First-principles data

MoPdTa2 (110) (space group #123), 11.4 Å thin film; r²SCAN (remark: doubtful); electronic density of states near the Fermi level (within about 0.2 eV) 0.696 states/eV per atom